formula	symmetry	functional	result
ordered Cd0.2Zn0.8Se	I-4m2, No. 119	the study of doping limits (r2SCAN+rVV10, against HSE06's band edges)	CBM energy minus n-type Fermi-level pinning energy -0.10 eV; p-type Fermi-level pinning energy above the valence-band maximum -0.41 eV; min(n-type doping limit below CBM, p-type doping limit above VBM) -0.41 eV
RbAg3Te2	C2/m, No. 12	the study of doping limits (r2SCAN+rVV10, against HSE06's band edges)	CBM energy minus n-type Fermi-level pinning energy 0.22 eV; p-type Fermi-level pinning energy above the valence-band maximum -0.39 eV
KLaSiSe4	P21, No. 4	the study of doping limits (r2SCAN+rVV10, against HSE06's band edges)	CBM energy minus n-type Fermi-level pinning energy 0.85 eV
orthorhombic indium monosulfide	-	the study of doping limits (r2SCAN+rVV10, against HSE06's band edges)	CBM energy minus n-type Fermi-level pinning energy -0.30 eV; p-type Fermi-level pinning energy above the valence-band maximum 0.09 eV; min(n-type doping limit below CBM, p-type doping limit above VBM) -0.30 eV
AgGaTeSe	I212121, No. 24	the study of doping limits (r2SCAN+rVV10, against HSE06's band edges)	CBM energy minus n-type Fermi-level pinning energy 0.45 eV; p-type Fermi-level pinning energy above the valence-band maximum -0.07 eV
tetragonal strontium hafnate	-	the study of doping limits (r2SCAN, against HSE06's band edges)	CBM energy minus n-type Fermi-level pinning energy 0.12 eV; p-type Fermi-level pinning energy above the valence-band maximum 0.95 eV
CdAl4As4Se	R3m, No. 160	the study of doping limits (r2SCAN+rVV10, against HSE06's band edges)	CBM energy minus n-type Fermi-level pinning energy 0.492 eV; p-type Fermi-level pinning energy above the valence-band maximum 0.51 eV
Fe3Se4S2	Pm, No. 6	the study of doping limits (r2SCAN, against HSE06's band edges)	CBM energy minus n-type Fermi-level pinning energy 0.213 eV; p-type Fermi-level pinning energy above the valence-band maximum 0.34 eV
digallium pentatelluride	I4/m, No. 87	the study of doping limits (r2SCAN+rVV10, against HSE06's band edges)	CBM energy minus n-type Fermi-level pinning energy 0.294 eV; p-type Fermi-level pinning energy above the valence-band maximum 0.11 eV
tetragonal lithium indium oxide	-	the study of doping limits (r2SCAN, against HSE06's band edges)	CBM energy minus n-type Fermi-level pinning energy -0.04 eV; p-type Fermi-level pinning energy above the valence-band maximum 1.29 eV
aluminium selenide	Cc, No. 9	the study of doping limits (r2SCAN, against HSE06's band edges)	CBM energy minus n-type Fermi-level pinning energy 0.46 eV; p-type Fermi-level pinning energy above the valence-band maximum -0.09 eV; max(n-type doping limit below CBM, p-type doping limit above VBM) 0.46 eV
ordered AgBTe0.5S1.5	C2, No. 5	the study of doping limits (r2SCAN, against HSE06's band edges)	CBM energy minus n-type Fermi-level pinning energy 1.34 eV
magnesium tetraboride	Pnma, No. 62	the study of doping limits (r2SCAN, against HSE06's band edges)	CBM energy minus n-type Fermi-level pinning energy 0.14 eV; p-type Fermi-level pinning energy above the valence-band maximum -1.90 eV
Sr2(CN2)F2	P-3m1, No. 164	the study of doping limits (r2SCAN+rVV10, against HSE06's band edges)	CBM energy minus n-type Fermi-level pinning energy 0.08 eV; p-type Fermi-level pinning energy above the valence-band maximum 2.21 eV
ordered In0.5Ga0.5As0.5P0.5	R3m, No. 160	the study of doping limits (r2SCAN+rVV10, against HSE06's band edges)	CBM energy minus n-type Fermi-level pinning energy -0.64 eV; p-type Fermi-level pinning energy above the valence-band maximum -0.75 eV
K2NiF4-type Ba2ZrO4	-	the study of doping limits (r2SCAN, against HSE06's band edges)	CBM energy minus n-type Fermi-level pinning energy -0.45 eV; p-type Fermi-level pinning energy above the valence-band maximum 0.86 eV; min(n-type doping limit below CBM, p-type doping limit above VBM) -0.45 eV
Zr3SiO8	I-42m, No. 121	the study of doping limits (r2SCAN, against HSE06's band edges)	CBM energy minus n-type Fermi-level pinning energy 0.31 eV; p-type Fermi-level pinning energy above the valence-band maximum 1.41 eV
6H-silicon carbide	P63mc, No. 186	the study of doping limits (r2SCAN, against HSE06's band edges)	CBM energy minus n-type Fermi-level pinning energy -1.55 eV; p-type Fermi-level pinning energy above the valence-band maximum -0.63 eV
MgCd7Te8	F-43m	the study of doping limits (r2SCAN+rVV10, against HSE06's band edges)	CBM energy minus n-type Fermi-level pinning energy -0.17 eV; p-type Fermi-level pinning energy above the valence-band maximum -0.04 eV; min(n-type doping limit below CBM, p-type doping limit above VBM) -0.17 eV
ordered GaSb0.5P0.5	I-42d, No. 122	the study of doping limits (r2SCAN, against HSE06's band edges)	CBM energy minus n-type Fermi-level pinning energy 0.08 eV; p-type Fermi-level pinning energy above the valence-band maximum -0.76 eV; min(n-type doping limit below CBM, p-type doping limit above VBM) -0.76 eV
Cd4SiS6	Cc	the study of doping limits (r2SCAN+rVV10, against HSE06's band edges)	CBM energy minus n-type Fermi-level pinning energy -0.31 eV; p-type Fermi-level pinning energy above the valence-band maximum 0.67 eV; max(n-type doping limit below CBM, p-type doping limit above VBM) 0.67 eV
ordered PbZr0.2Ti0.8O3	Cmm2, No. 35	the study of doping limits (r2SCAN+rVV10, against HSE06's band edges)	CBM energy minus n-type Fermi-level pinning energy 0.75 eV; p-type Fermi-level pinning energy above the valence-band maximum 0.39 eV
AgAlTe2	I-42d	the study of doping limits (r2SCAN, against HSE06's band edges)	CBM energy minus n-type Fermi-level pinning energy 0.92 eV; p-type Fermi-level pinning energy above the valence-band maximum -0.22 eV
brannerite-type cadmium metavanadate	-	the study of doping limits (r2SCAN, against HSE06's band edges)	CBM energy minus n-type Fermi-level pinning energy 0.35 eV
BaAg2SiTe4	I222	the study of doping limits (r2SCAN, against HSE06's band edges)	CBM energy minus n-type Fermi-level pinning energy 0.72 eV
Y3AlO6	Cmc21	the study of doping limits (r2SCAN, against HSE06's band edges)	CBM energy minus n-type Fermi-level pinning energy 0.51 eV; p-type Fermi-level pinning energy above the valence-band maximum 0.90 eV
ordered CdTe0.5Se0.5	P-4m2, No. 115	the study of doping limits (r2SCAN, against HSE06's band edges)	CBM energy minus n-type Fermi-level pinning energy -0.778 eV; p-type Fermi-level pinning energy above the valence-band maximum -0.17 eV
Bi3AsTe6	R3m	the study of doping limits (r2SCAN+rVV10, against HSE06's band edges)	CBM energy minus n-type Fermi-level pinning energy 0.12 eV; p-type Fermi-level pinning energy above the valence-band maximum 0.12 eV
Ge(TeO3)2	P21/c, No. 14	the study of doping limits (r2SCAN, against HSE06's band edges)	CBM energy minus n-type Fermi-level pinning energy 1.10 eV; p-type Fermi-level pinning energy above the valence-band maximum 1.84 eV
Cs2Cu2TiTe4	C222	the study of doping limits (r2SCAN+rVV10, against HSE06's band edges)	CBM energy minus n-type Fermi-level pinning energy 0.06 eV; p-type Fermi-level pinning energy above the valence-band maximum -0.06 eV
LaY3O6	Ia-3, No. 206	the study of doping limits (r2SCAN, against HSE06's band edges)	CBM energy minus n-type Fermi-level pinning energy 0.33 eV; p-type Fermi-level pinning energy above the valence-band maximum 0.65 eV
MgZnSi2P4	I-4	the study of doping limits (r2SCAN+rVV10, against HSE06's band edges)	CBM energy minus n-type Fermi-level pinning energy -0.17 eV; p-type Fermi-level pinning energy above the valence-band maximum 0.52 eV; max(n-type doping limit below CBM, p-type doping limit above VBM) 0.52 eV